| Compound | Space group | Case | Theory | Remark | Result |
|---|---|---|---|---|---|
| TaNb3C2N2 | C2/m | +1.5% biaxial strain in the (100) plane | AM05 | - | density of states within about 0.2 eV of the Fermi energy 0.348 states/eV per atom; elastic strain energy 8.255 meV atom⁻¹; half-trace of the in-plane stress tensor (compression negative) 7.939 GPa |
| rock-salt LaP | #225 | - | RPBE | doubtful | density of states within about 0.2 eV of the Fermi energy 0.058 states/eV per atom |
| ordered Sn₀.₁Ge₀.₇Si₀.₂ | #160 | -1% (0001) biaxial strain | PBE | - | density of states within about 0.2 eV of the Fermi energy 0.062 states/eV per atom; elastic strain energy 2.385 meV atom⁻¹; half-trace of the in-plane stress tensor (compression negative) -1.444 GPa |
| SiRu | R-3m | - | PW91 | - | density of states within about 0.2 eV of the Fermi energy 0.569 states/eV per atom; mean magnitude of the group velocity on the Fermi surface 5.973 10⁵ m/s |
| NbZr₂TaSi₄ | #47 | - | LDA | - | density of states within about 0.2 eV of the Fermi energy 0.489 states/eV per atom |
| MoCuKN₂ | #115 | -1% [100] uniaxial strain | vdW-DF2 | - | density of states within about 0.2 eV of the Fermi energy 0.648 states/eV per atom; elastic strain energy 0.537 meV atom⁻¹; tension-positive uniaxial stress -1.085 GPa |
| CoPtSi2 | P4mm | - | WC | doubtful | density of states within about 0.2 eV of the Fermi energy 0.494 states/eV per atom |
| AuAg2In2 | Aea2 | at 2 GPa | r²SCAN | doubtful | density of states within about 0.2 eV of the Fermi energy 0.361 states/eV per atom |
| MnCaSe₃ | #87 | - | PBE | not the ground state; doubtful: the cell's symmetry or starting geometry may have kept it from a lower structure | density of states within about 0.2 eV of the Fermi energy 0.324 states/eV per atom; maximum local spin moment 2.965 Bohr magnetons |
| Ni₃Pt₃Fe₂ | #65 | 20 GPa | PW91 | - | density of states within about 0.2 eV of the Fermi energy 0.918 states/eV per atom; spin polarization near EF -52.84 %; maximum local spin moment 2.935 Bohr magnetons |
| Nb₂ZrHf₂N₅ | #71 | +2.25% biaxial strain parallel to (001), zero out-of-plane strain | PBE | doubtful: the k-mesh, or the interpolation on it, may be too coarse | density of states within about 0.2 eV of the Fermi energy 0.475 states/eV per atom |
| Zr₃C₂ | #194 | - | SCAN | - | density of states within about 0.2 eV of the Fermi energy 0.231 states/eV per atom |